Calculated properties

an isolated Ru adatom on the single-layer Co0.75Ru0.25/Co(0001) surface alloy was studied in RPBE (remark: the added element's arrangement is assumed), where its nearest-neighbor Co distance at the lowest-energy site equals 2.36 Å, its height above the topmost atom of the clean surface at the most stable adsorption site equals 1.72 Å, its Bader charge at the preferred adsorption site equals -0.06 e and its abs(ms) of the adatom from Hirshfeld partitioning, lowest-energy adsorption site equals 2.10 Bohr magnetons.